Calculated properties

NiCo$_2$Fe [P4/mmm] was studied in MEAM (force field), where its isotropic shear modulus μ (Hill approximation) equals 89.59 GPa, its Hill-averaged Young's modulus equals 235.9 GPa, its elastic stiffness c11 equals 298.6 GPa, its elastic stiffness c12 equals 146.6 GPa, its elastic stiffness c13 equals 187.1 GPa and its elastic stiffness c33 equals 293.0 GPa.

Within PBE+D3(BJ), a two-dimensional crystal of InSe (indium(II) selenide) is found to have an ionization energy of 6.00 eV.

Nb$_3$Mg [Pm$\bar{3}$n] was studied in LAK (remark: doubtful: it includes the strain energy of another functional's geometry), where its heat of formation equals 0.25 eV atom⁻¹.

SnVSe$_2$S$_2$ [Pm] (1:1 superlattice) was studied in DFT (r2SCAN), where its mean density of states in a window of roughly ±0.4 eV centred on E$_F$ equals 0.442 states/eV per atom, its spin polarisation near the Fermi level equals 56.51 % and its largest on-site spin moment equals 1.259 μ_B.

GaPd$_2$LaSb [P4/nmm] (1:1 superlattice) was studied in PET-MAD-S 1.6 (machine-learned potential), where its elastic stiffness c11 equals 127.8 GPa, its elastic stiffness c12 equals 50.71 GPa, its elastic stiffness c13 equals 76.50 GPa, its elastic stiffness c33 equals 118.0 GPa, its elastic stiffness c44 equals -3.85 GPa and its ω$_{max}$(Γ) of the simulation cell equals 198.7 cm-1.

Within PBE+D3(BJ), a two-dimensional crystal of WS$_2$ (tungsten(IV) sulfide) is found to have an electron affinity of 3.76 eV.

Within PBE+D3(BJ), a two-dimensional crystal of GeScSbSe$_4$ (parallel bilayer, Se-on-Sc stacking) is found to have an interlayer binding energy E$_b$ of the two sheets of 0.367 J m-2.

Within hybrid DFT (HSE06), a sheet of WSe2 (two layers, turned 180°, Se over a hollow) is found to have an ionization energy of 5.48 eV.